Simulation summary

Compound; Space group; Case; Theory; Remark; Magnetization M [μ_B/atom]
FePdNi₂N; P4/mmm; -; DFT (r2SCAN); -; 0.86
Fe2TlTe3; Cmcm; spins 90° spiral; hybrid DFT (HSE06); -; 0.00
TiCrSb; Pnma; -; DFT (r2SCAN); doubtful; 0.00
BaVCoP₂; I4̄m2; -; DFT-LDA; -; 0.07